Computed values

compound & symmetry & theory & energy of formation [eV per atom] \\
\hline
Mg$_6$HgIn & P-6m2, no. 187 & r2SCAN meta-GGA & -0.1 \\
Nb$_{11}$RuSi$_{24}$ & C222, no. 21 & DFT (PBEsol) & -0.6 \\
ordered W$_{0.5}$Mo$_{0.5}$O$_3$ & P3, no. 143 & r²SCAN+U & -2.0 \\
Y$_2$SeS$_2$ & Ibca, no. 73 & r²SCAN+rVV10 & -2.3 \\